First-principles data

[PET-MAD-S 1.6+D3(BJ) (machine-learned potential)] AlGaSb2 (P21/m, No. 11): softest optical mode frequency at q = 0 (negative if unstable) = 38.54 cm⁻¹, average lattice thermal conductivity at 300 K = 21.96 W/m-K, isotopically pure lattice thermal conductivity κ_pure at 300 K, averaged over x, y and z = 22.43 W/m-K
[r2SCAN+D3(BJ)+SOC] AlLiSiSe4 (I-4, No. 82): average electron effective mass = 0.78 mₑ
[PBEsol+DMFT] ZnPd2Ni (Fm-3m, No. 225): long-time d-shell moment in the paramagnet (maximum over sites) = 0.834 μ_B, largest instantaneous d-shell magnetic moment = 1.025 μ_B, effective mass enhancement = 8.160
[DFT-PBEsol] diamond (C), -2.4% isotropic strain within the (110) plane: energy difference ΔE with respect to the unstrained lattice = 27.56 meV/atom, mean biaxial stress (tension positive) = -33.03 GPa
[DFT-HSE06] PtTa (Pmma, No. 51): polycrystalline shear wave velocity = 2.155 km s⁻¹, Debye temperature from elastic constants = 285.6 K
[DFT-r2SCAN] Mg5O2Te3 (I-4m2, No. 119): softest optical mode frequency at q = 0 (negative if unstable) = 20.37 cm⁻¹, average high-frequency dielectric constant = 4.925, long-wavelength index of refraction (isotropic average) = 2.219
[N12] RuPtZnAl (F-43m): elastic constant C44 = 102.2 GPa, ν (Hill average) = 0.302, longitudinal acoustic velocity (polycrystalline average) = 5.242 km s⁻¹, polycrystalline shear wave velocity = 2.792 km s⁻¹, Debye temperature from elastic constants = 389.6 K
[rSCAN] ZnPdBaAs2 (I-4m2, No. 119): formation enthalpy = -0.75 eV/atom